r2SCAN+rVV10 predicts that the reaction N-H* + MoO2Cl2 → N-MoO2Cl* + HCl at a full inhibitor layer of butanethiol (bound by BuSH + NH2* → C4H9S* + NH3; 3.4 per nm²), less one molecule per cell, on (NH2 + H)/Si(100)-(2×1) (1 NH2 and 1 H per dimer, all NH2 on the same side of the row) (1.18 nm² supercell) (remark: an unconfirmed saddle) has a r‡(Mo–N) for the reacting atoms of 1.95 Å, a r‡(N–H) for the reacting atoms of 2.88 Å, a r‡(Mo–Cl) for the reacting atoms of 4.51 Å and a r‡(H–Cl) for the reacting atoms of 1.29 Å.
r2SCAN+rVV10 predicts that the reaction N-H* + MoCl5 → N-MoCl4* + HCl at a full inhibitor layer of phenol (bound by phenol → C6H5O* + H*; 1.7 per nm²) on amorphous Si3N4 with surface densities of 4.3 NH2 and 4.3 NH per nm² (1.16 nm² supercell) (remark: one patch of a glass that a learned potential made; the slab has a lower form) has a r‡(Mo–N) for the reacting atoms of 2.00 Å, a shorter of the two N-H distances involved in the reaction at the transition state of 1.74 Å, a longer of the two reacting N-H distances at the TS of 3.23 Å, a r‡(Mo–Cl) for the reacting atoms of 3.83 Å and a r‡(H–Cl) for the reacting atoms of 1.36 Å.